formula	case	theory	remark	NQCC C_Q for Ga-71 [MHz]	EFG tensor asymmetry
low-density a-InGaZnO4 model with ρ = 5.24 g·cm⁻³	Ga atom (bonded to 4 O; 3.73 Å from the defect) at interstitial H (charge +1; as a hydroxyl; nearest metals Zn at 2.5 Å, In at 2.7 Å, Ga at 3.2 Å, Ga at 3.4 Å and Zn at 3.5 Å)	r2SCAN	such values missed their lab check; a learned potential made the glass	-12.8	0.82